{"formula": "gaseous MnMe(CO)3", "case": "name: tricarbonyl(methyl)manganese", "xc": "CCSD(T)//ωB97X-D3(BJ)", "remark": "not checked against measurements; a ground state's spin is unsure; spin-contaminated", "vertical first electron affinity [eV]": 1.27, "EA_adiab [eV]": 1.72}